Simulation summary

- fluorinated wurtzite ZnO(0001), with 5.6 bridging F per nm², recoil ejection of ZnF from the surface, kick along the outward normal to the group ZnF as a whole with ligands that it shared with its neighbours, which has 3 Zn-O, 1 Zn-F and 2 F-Zn bonds to the surface and whose Zn lies 1.10 Å below the highest atom, 1.08 nm² cell at 0 K: DFT-r2SCAN (remark: not checked against measurements) frozen-atom removal energy (to take neutral ZnF far away with every atom frozen) 8.50 eV
- α-aluminum oxide, Au interstitial defect (Au_i), in the lowest form on its migration path: DFT-PBEsol (remark: not checked against measurements) relaxation volume (charge +1, Fermi level at the valence band top) 23.8 Å³, relaxation volume (charge +1, Fermi level at the conduction band bottom) 32.0 Å³